First-principles data

Formula  Space group  Functional  Result
Ra4AsBr4  C2/m  r²SCAN+rVV10  electrons per atom (filled shells, As 4s) 1.8; band centre from the Fermi level (filled shells, As 4s) -10.25 eV; electrons per atom (filled shells, As 4p) 5.0; band centre from the Fermi level (filled shells, As 4p) -2.40 eV; electrons per atom (filled shells, Br 4p) 5.8; band centre from the Fermi level (filled shells, Br 4p) -5.83 eV
LaCuSnS₃  Pnma  r2SCAN  electron density of states mass 1.2 m_e; effective density of conduction states at 300 K 3.3e+19 per cm³; distance to the next conduction band 0.00 eV; hole mass 1.3 m_e; hole density of states mass 2.1 m_e; effective density of valence states at 300 K 7.8e+19 per cm³
Ni₂RuPtAl₄  R3̄m  r2SCAN  electrons per atom (filled shells, Ni 3d) 8.9; band centre from the Fermi level (filled shells, Ni 3d) -2.22 eV; electrons per atom (filled shells, Ru 4d) 7.7; band centre from the Fermi level (filled shells, Ru 4d) -2.75 eV; electrons per atom (filled shells, Pt 5d) 9.1; band centre from the Fermi level (filled shells, Pt 5d) -4.74 eV
LaBiO₃  R3̄  r2SCAN  quadrupole coupling size (Bi) 540 MHz; highest NQR line (Bi) 90.1 MHz; field gradient Vzz (O) 5.00 ×10²¹ V/m²; field gradient's asymmetry (O) 0.52; quadrupole coupling size (O) 3.09 MHz; highest NQR line (O) 0.886 MHz
Sc₂PBr₂  P3̄m1  r²SCAN+rVV10  field gradient Vzz (Sc) 0.04 ×10²¹ V/m²; field gradient's asymmetry (Sc) 0.00; quadrupole coupling size (Sc) 0.215 MHz; highest NQR line (Sc) 0.046 MHz; field gradient Vzz (P) -0.07 ×10²¹ V/m²; field gradient's asymmetry (P) 0.00
TlLa5S8  I-4  r2SCAN  bulk modulus 67 GPa
K₂LiPaO₄  P2/m  r2SCAN  formation energy -2.71 eV per atom
CaLaCrWO₆  Pc  r²SCAN+U  formation energy -2.88 eV per atom
Ta₃Mo₂Rh  Cmmm  r2SCAN  interband ε2 (0.5 eV) 64; interband ε2 (0.75 eV) 46; interband ε2 (1 eV) 43; interband ε2 (1.25 eV) 42; interband ε2 (1.5 eV) 41; interband ε2 (2 eV) 38
Ca2Rh4AuSb3  P-4m2  r2SCAN  absorption of a small sphere in water (400 to 700 nm) 22 μm²/μm³; absorption of a small sphere in water (700 to 1350 nm) 6.4 μm²/μm³
VCo₇  Fm3̄m  r2SCAN  volume 11.0 Å³ per atom
Sc₃Co₈Ga  R3m  r2SCAN  volume 13.4 Å³ per atom